Computed values

rev-vdW-DF2 predicts that the band of the Si-O stretch of O bonded to Si and Zn (mixed with the Zn-O stretch of O bonded to Si and Zn; one mode per cell) at the reacting site before the step Zn-O-H* + HfCl4 → Zn-O-HfCl3* + HCl (earlier: ZnMe2 binds at O-H and loses Me as CH4, then H2O replaces the grafted group's Me with OH, releasing CH4) on α-cristobalite SiO2(101) surface with 4.9 single silanol groups per nm² (cell area 1.6 nm²) (remark: not checked against measurements) has a surface-normal component of the infrared intensity per cell of 180 km/mol.
r²SCAN+rVV10 gives the band of the Si-H stretch of SiH bonded to three Si (4 modes per cell) at the reacting site after the step Si-H* + Ru(EtCp)(dmpd) → Si-Ru(EtCp)* + Hdmpd (dmpd = 2,4-dimethylpentadienyl) on Si(100)-(2×1)-H phase with all dimers doubly occupied as H–Si–Si–H (cell area 1.2 nm²) (remark: not checked against measurements; the product may have lower forms) a surface-normal component of the infrared intensity per cell of 44 km/mol.
r²SCAN+rVV10 gives the band of the C-H stretch of CH bonded to two C and Ru (10 modes per cell) at the reacting site after the step RuCp2 → Ru(C5H5)* + C5H5* on Ru(0001) + 1/4 ML O (hcp hollows, 2×2) (cell area 1.0 nm²) (remark: not checked against measurements; the product may have lower forms) a surface-normal component of the infrared intensity per cell of 3.0 km/mol.